crystal & symmetry & system & method & remark & result \\
\hline
MnAsO4·H2O & C2/c & - & r²SCAN+U & - & maximum phonon wavenumber 3338 cm-1; zone-center wavenumber ν$_{LO}$ of the highest longitudinal mode 3335 cm-1; phonon band center 698 cm-1; equivalent Debye temperature for the first phonon frequency moment 1339 K; largest phonon DOS gap 1628 cm-1; E$_{ZPE}$ 129.8 meV per atom \\
NiCrO$_4$·H$_2$O & C2/c & - & r²SCAN+U & without LO-TO splitting & maximum zone-center phonon frequency (no LO-TO splitting) 3266 cm-1 \\
K4Na2SbAs & P-6m2 & - & r²SCAN+rVV10 & - & one-dimensional r.m.s. amplitude of vibration of potassium atoms at 0 K 0.070 Å; one-dimensional r.m.s. amplitude of vibration of sodium atoms at 0 K 0.079 Å; one-dimensional r.m.s. amplitude of vibration of antimony atoms at 0 K 0.045 Å; one-dimensional r.m.s. amplitude of vibration of arsenic atoms at 0 K 0.052 Å \\
CaGa$_2$ & P6$_3$/mmc & - & DFT-r2SCAN & - & critical temperature T$_c$ (Coulomb pseudopotential μ* = 0.10) 0.00 K; critical temperature T$_c$ (Coulomb pseudopotential μ* = 0.16) 0.00 K \\
Au$_3$SbS$_3$ & R3c & CB electrons & r²SCAN+SOC & - & S at carrier concentration 1e+18 cm⁻³ and T = 600 K -626 μV K⁻¹; S at carrier concentration 1e+19 cm⁻³ and T = 600 K -428 μV K⁻¹; S at carrier concentration 1e+20 cm⁻³ and T = 600 K -235 μV K⁻¹; S at carrier concentration 1e+21 cm⁻³ and T = 600 K -74 μV K⁻¹ \\
ZnSnAsP & Cc & - & r²SCAN+SOC & The undoped crystal's own electrons and holes change the coefficient by 10 μV/K or more up to 10¹⁸ per cm³ at 900 K, and the second set's often at heavier doping and lower temperature too. Those values hang on the gap, and on giving electrons and holes the same relaxation time. r2SCAN usually makes a gap too narrow. HSE06 gives these bands a gap of 1.14 eV & S$_{undoped}$(600 K) with DOS scattering -589 μV K⁻¹; S$_{undoped}$(900 K) with DOS scattering -387 μV K⁻¹ \\
YAg$_3$P$_2$S$_8$ & C2/c & mobile holes (h⁺) & HSE06+SOC & - & S at carrier concentration 1e+18 cm⁻³ and T = 600 K 736 μV K⁻¹; S at carrier concentration 1e+19 cm⁻³ and T = 600 K 537 μV K⁻¹; S at carrier concentration 1e+20 cm⁻³ and T = 600 K 339 μV K⁻¹; S at carrier concentration 1e+21 cm⁻³ and T = 600 K 144 μV K⁻¹ \\
Sr$_2$CaWO$_6$ & Fm$\bar{3}$m & CB electrons & r²SCAN+SOC & - & S at carrier concentration 1e+18 cm⁻³ and T = 600 K -742 μV K⁻¹; S at carrier concentration 1e+19 cm⁻³ and T = 600 K -544 μV K⁻¹; S at carrier concentration 1e+20 cm⁻³ and T = 600 K -347 μV K⁻¹; S at carrier concentration 1e+21 cm⁻³ and T = 600 K -157 μV K⁻¹ \\